Simulation summary

| formula | space group | theory | result | measured |
|---|---|---|---|---|
| Cs20Ag8BiAu2Ta9Te40 | F222 | r²SCAN+rVV10 | ρ 5.62 g/cm^3; E_compound − E_competing phases 20 meV per atom; cohesive energy (E_coh) 3.59 eV per atom | - |
| Pt₃Bi₂Sb | Cmcm | GGA-PBEsol | ρ 14.19 g/cm^3; D(EF) 0.46 per eV per atom | - |
| Tl₂Ba₅Mn₅(SO₄)₁₂ | P1 | r²SCAN+U | ρ 4.11 g/cm^3; E_compound − E_competing phases 18 meV per atom | - |
| Zr₆MnBi₂ | P6̄2m | r2SCAN meta-GGA | ρ 8.30 g/cm^3; E_compound − E_competing phases -25 meV per atom; cohesive energy (E_coh) 5.00 eV per atom; D(EF) 0.55 per eV per atom | - |
| Mg₄Ir₇As₆ | Im3̄m | r2SCAN meta-GGA | ρ 11.75 g/cm^3; E_compound − E_competing phases 6 meV per atom; cohesive energy (E_coh) 4.85 eV per atom; D(EF) 0.35 per eV per atom | - |
| ZrTiO4 | I41/a | r²SCAN+U | ρ 5.22 g/cm^3; E_compound − E_competing phases 19 meV per atom | ZrTiO4 (orthorhombic, Pbcn): density = 5.15 g/cm³ (theoretical density from unit cell) |
| weberite-type La3TaO7 | Cmcm | r2SCAN meta-GGA | ρ 7.14 g/cm^3; E_compound − E_competing phases -52 meV per atom; cohesive energy (E_coh) 7.25 eV per atom | - |
| LaTiGe3 | P63/mmc | r2SCAN meta-GGA | ρ 6.58 g/cm^3; E_compound − E_competing phases -55 meV per atom; cohesive energy (E_coh) 4.83 eV per atom; D(EF) 0.25 per eV per atom | - |
| NbMo₂C₂O₂ | P3̄m1 | r2SCAN meta-GGA | ρ 7.18 g/cm^3; E_compound − E_competing phases 341 meV per atom; cohesive energy (E_coh) 6.46 eV per atom; D(EF) 0.48 per eV per atom | - |
| Sc2Fe2RuAl | Cmcm | r2SCAN meta-GGA | ρ 5.77 g/cm^3; E_compound − E_competing phases 59 meV per atom; cohesive energy (E_coh) 4.92 eV per atom; D(EF) 0.60 per eV per atom | - |
| Ba₂SrFe₂O₆ | I4/mmm | r²SCAN+U | ρ 5.78 g/cm^3; E_compound − E_competing phases -17 meV per atom | - |
| PdAg₃ | I4/mmm | r2SCAN meta-GGA | ρ 10.76 g/cm^3; E_compound − E_competing phases 0 meV per atom; cohesive energy (E_coh) 3.25 eV per atom; D(EF) 0.26 per eV per atom | - |
| SrCu2Si | Pmmn | r2SCAN meta-GGA | ρ 5.18 g/cm^3; cohesive energy (E_coh) 3.87 eV per atom; D(EF) 0.28 per eV per atom | - |
| Mg2Zn | P-3 | r2SCAN meta-GGA | ρ 3.28 g/cm^3; E_compound − E_competing phases 36 meV per atom; cohesive energy (E_coh) 1.68 eV per atom; D(EF) 0.33 per eV per atom | - |
| Cu₂SiSe₃ | Cc | r2SCAN meta-GGA | ρ 5.25 g/cm^3; E_compound − E_competing phases 19 meV per atom; cohesive energy (E_coh) 3.69 eV per atom | density = 5.237 g/cm³ (β, monoclinic, X-ray density) |
| YCoSi | Pnma | r2SCAN meta-GGA | ρ 5.80 g/cm^3; E_compound − E_competing phases 51 meV per atom; cohesive energy (E_coh) 5.17 eV per atom; D(EF) 0.70 per eV per atom | - |
| CaRhO₃ | Pnma | r2SCAN meta-GGA | ρ 5.69 g/cm^3; E_compound − E_competing phases -23 meV per atom; cohesive energy (E_coh) 5.13 eV per atom; D(EF) 0.21 per eV per atom | - |
| Ni₂₁Cd₂In₄SbN₇ | P4/mmm | r2SCAN meta-GGA | ρ 8.95 g/cm^3; E_compound − E_competing phases 21 meV per atom; cohesive energy (E_coh) 4.26 eV per atom; D(EF) 0.44 per eV per atom | - |
| RbMnZnAs2 | P42/mmc | r2SCAN meta-GGA | ρ 4.81 g/cm^3; E_compound − E_competing phases -18 meV per atom; cohesive energy (E_coh) 2.79 eV per atom; D(EF) 0.24 per eV per atom | - |
| Zr₃Ga₂ | P4/mbm | r2SCAN meta-GGA | ρ 6.86 g/cm^3; E_compound − E_competing phases -10 meV per atom; cohesive energy (E_coh) 5.17 eV per atom; D(EF) 0.66 per eV per atom | - |
| Pt₂Ag₃F | P3̄m1 | r2SCAN meta-GGA | ρ 13.50 g/cm^3; E_compound − E_competing phases 22 meV per atom; cohesive energy (E_coh) 3.90 eV per atom; D(EF) 0.28 per eV per atom | - |
| CuCoO₂ delafossite | - | r2SCAN meta-GGA | ρ 6.56 g/cm^3; cohesive energy (E_coh) 4.69 eV per atom | - |
| CaSnF₆ | Fm3̄m | r2SCAN meta-GGA | ρ 3.03 g/cm^3; E_compound − E_competing phases -88 meV per atom; cohesive energy (E_coh) 4.65 eV per atom | - |
| Sr₂BeSbAs | I4₁22 | r²SCAN+rVV10 | ρ 4.65 g/cm^3; E_compound − E_competing phases 72 meV per atom; cohesive energy (E_coh) 3.69 eV per atom | - |
| Na2Sc2Hf5N8 | P-3m1 | r2SCAN meta-GGA | ρ 8.62 g/cm^3; E_compound − E_competing phases 26 meV per atom; cohesive energy (E_coh) 6.51 eV per atom; D(EF) 0.19 per eV per atom | - |
| PtTe2 | P-3m1 | r²SCAN+rVV10 | ρ 9.97 g/cm^3; E_compound − E_competing phases -80 meV per atom; cohesive energy (E_coh) 4.14 eV per atom; D(EF) 0.40 per eV per atom | density = 9.8 g/cm³ (CdI2 type, single crystal, slightly Pt-deficient, trace S, hydrostatic weighing) |
| ilmenite-type ZnTiO₃ | R3̄ | r2SCAN meta-GGA | ρ 5.20 g/cm^3; E_compound − E_competing phases 9 meV per atom; cohesive energy (E_coh) 5.59 eV per atom | density = 5.16 g/cm³ |
| LiIn₂AsTe₂ | I4̄m2 | r²SCAN+rVV10 | ρ 5.08 g/cm^3; E_compound − E_competing phases 8 meV per atom; cohesive energy (E_coh) 3.11 eV per atom | - |
| RhNbO₄ | P4̄2₁m | r2SCAN meta-GGA | ρ 6.43 g/cm^3; E_compound − E_competing phases -25 meV per atom; cohesive energy (E_coh) 5.93 eV per atom | - |
| V48Ga15BC16 | Fmm2 | r2SCAN meta-GGA | ρ 6.47 g/cm^3; E_compound − E_competing phases 28 meV per atom; cohesive energy (E_coh) 5.42 eV per atom; D(EF) 0.56 per eV per atom | - |
| ZnMo₆S₁₄Cl₁₀ | R3m | r²SCAN+D4 | ρ 3.04 g/cm^3; E_compound − E_competing phases 15 meV per atom | - |
| Mo₃As | P4/nmm | r2SCAN meta-GGA | ρ 9.55 g/cm^3; E_compound − E_competing phases 141 meV per atom; cohesive energy (E_coh) 4.98 eV per atom; D(EF) 0.59 per eV per atom | - |